wurtzite GaN (P63mc), Os_Ga, charge +3, spin 1, about C3v symmetry, nucleus: Ga with 4 N at 1.93 to 2.00 Å, 5.18 Å from the atom with the most spin by PBEsol on HSE06 geometries → quadrupole coupling eQVzz/h of ⁶⁹Ga 16.3 MHz, net spin on the atom (in its Voronoi cell) 0.000 electrons